First-principles data

Formula	Space group	Method	Result
In2Te2S	Imm2, No. 44	r2SCAN+rVV10	5s-projected electron count per In site in the occupied bands 1.1; occupied In 5s band center relative to the valence band maximum -5.80 eV; 5p-projected electron count per In site in the occupied bands 1.7; 5s-projected electron count per Te site in the occupied bands 1.7; occupied Te 5s band center relative to the valence band maximum -10.60 eV; 5p-projected electron count per Te site in the occupied bands 4.3
lanthanum iron gold carbide (La2FeAuC)	P4/mmm, No. 123	r2SCAN	5d-projected electron count per La site in the occupied bands 2.1; barycentre of the filled part of the La 5d band referenced to the Fermi energy -2.38 eV; 4f-projected electron count per La site in the occupied bands 0.2; barycentre of the filled part of the La 4f band referenced to the Fermi energy -2.05 eV; 3d-projected electron count per Fe site in the occupied bands 6.6; barycentre of the filled part of the Fe 3d band referenced to the Fermi energy -2.31 eV
Ba2Pd6BiP	Pmmn	r2SCAN	5p-projected electron count per Ba site in the occupied bands 6.0; barycentre of the filled part of the Ba 5p band referenced to the Fermi energy -13.40 eV; 4d-projected electron count per Pd site in the occupied bands 9.4; barycentre of the filled part of the Pd 4d band referenced to the Fermi energy -2.62 eV; 6s-projected electron count per Bi site in the occupied bands 1.7; barycentre of the filled part of the Bi 6s band referenced to the Fermi energy -11.24 eV
Ag5SbSe4	Cmc21, No. 36	r2SCAN	4d-projected electron count per Ag site in the occupied bands 9.9; occupied Ag 4d band center relative to the valence band maximum -3.87 eV; 5s-projected electron count per Sb site in the occupied bands 1.8; occupied Sb 5s band center relative to the valence band maximum -9.16 eV; 5p-projected electron count per Sb site in the occupied bands 2.6; 4p-projected electron count per Se site in the occupied bands 4.7
hafnium tantalum aluminum carbide (HfTaAlC)	P-6m2, No. 187	r2SCAN	2p-projected electron count per C site in the occupied bands 3.3; barycentre of the filled part of the C 2p band referenced to the Fermi energy -4.46 eV
K3PuZr2Te6	C2/m	r2SCAN+rVV10	3p-projected electron count per K site in the occupied bands 6.0; barycentre of the filled part of the K 3p band referenced to the Fermi energy -15.29 eV; 6d-projected electron count per Pu site in the occupied bands 2.2; 5f-projected electron count per Pu site in the occupied bands 5.5; barycentre of the filled part of the Pu 5f band referenced to the Fermi energy -0.99 eV; 4d-projected electron count per Zr site in the occupied bands 2.8
intermetallic Ce2RuZn4	P4/nmm, No. 129	r2SCAN	5d-projected electron count per Ce site in the occupied bands 3.0; barycentre of the filled part of the Ce 5d band referenced to the Fermi energy -2.58 eV; 4f-projected electron count per Ce site in the occupied bands 1.2; barycentre of the filled part of the Ce 4f band referenced to the Fermi energy -0.88 eV; 4d-projected electron count per Ru site in the occupied bands 7.5; barycentre of the filled part of the Ru 4d band referenced to the Fermi energy -2.50 eV
PdCu2Ag	Fm-3m	r2SCAN	4d-projected electron count per Pd site in the occupied bands 9.5; barycentre of the filled part of the Pd 4d band referenced to the Fermi energy -2.84 eV; 3d-projected electron count per Cu site in the occupied bands 9.8; barycentre of the filled part of the Cu 3d band referenced to the Fermi energy -2.39 eV; 4d-projected electron count per Ag site in the occupied bands 9.8; barycentre of the filled part of the Ag 4d band referenced to the Fermi energy -5.15 eV
PbMo3O6(PO4)2	P21/m, No. 11	r2SCAN+U	6s-projected electron count per Pb site in the occupied bands 1.9; occupied Pb 6s band center relative to the valence band maximum -6.09 eV; 6p-projected electron count per Pb site in the occupied bands 0.7; occupied Pb 6p band center relative to the valence band maximum -4.82 eV; 4d-projected electron count per Mo site in the occupied bands 3.5; occupied Mo 4d band center relative to the valence band maximum -5.02 eV
intermetallic La2ScPd4Sn3	P-4m2, No. 115	r2SCAN	4d-projected electron count per Pd site in the occupied bands 9.3; barycentre of the filled part of the Pd 4d band referenced to the Fermi energy -3.37 eV; 5s-projected electron count per Sn site in the occupied bands 1.4; barycentre of the filled part of the Sn 5s band referenced to the Fermi energy -7.74 eV; 5p-projected electron count per Sn site in the occupied bands 2.9; barycentre of the filled part of the Sn 5p band referenced to the Fermi energy -2.64 eV
intermetallic Sc2Pd4In3	P-3m1, No. 164	r2SCAN	3d-projected electron count per Sc site in the occupied bands 1.7; barycentre of the filled part of the Sc 3d band referenced to the Fermi energy -2.47 eV; 4d-projected electron count per Pd site in the occupied bands 9.3; barycentre of the filled part of the Pd 4d band referenced to the Fermi energy -3.35 eV; 5s-projected electron count per In site in the occupied bands 1.1; barycentre of the filled part of the In 5s band referenced to the Fermi energy -6.26 eV
intermetallic Sc6RuPd	I4/mmm, No. 139	r2SCAN	3d-projected electron count per Sc site in the occupied bands 1.8; barycentre of the filled part of the Sc 3d band referenced to the Fermi energy -1.31 eV; 4d-projected electron count per Ru site in the occupied bands 7.6; barycentre of the filled part of the Ru 4d band referenced to the Fermi energy -2.09 eV; 4d-projected electron count per Pd site in the occupied bands 9.3; barycentre of the filled part of the Pd 4d band referenced to the Fermi energy -3.92 eV